m-Hf₀.₅Zr₀.₅O₂ (-111) slab in vacuum (P21/c, 6 cation layers), Hf and Zr alternating plane by plane, bare surfaces, 2 Lu on Hf sites and 1 O vacancy per 44 Å² lateral cell, dopants in the middle layers
functional: r2SCAN+rVV10
remark: not checked against measurements
average ECN of Lu: 6.35
average Lu bond length: 2.206 Å
mean net atomic charge of Lu from Bader analysis: 2.12 e
minimum distance between lutetium atoms: 4.03 Å
minimum distance between Lu and the oxygen vacancy: 2.22 Å
mean per-bond change in bond vector at large distances from the dopants: 0.07 Å

freestanding anatase-phase (I41/amd) TiO₂ nanosheet with (101) faces and 6 cation layers, (2×1) surface supercell, unpassivated, 2 Lu_Ti + 1 V_O per 39 Å², dopants in the central layers
functional: r2SCAN+rVV10
remark: not checked against measurements
average ECN of Lu: 5.75
average Lu bond length: 2.165 Å
mean net atomic charge of Lu from Bader analysis: 2.13 e
minimum distance between lutetium atoms: 3.81 Å
minimum distance between Lu and the oxygen vacancy: 2.57 Å
mean per-bond change in bond vector at large distances from the dopants: 0.07 Å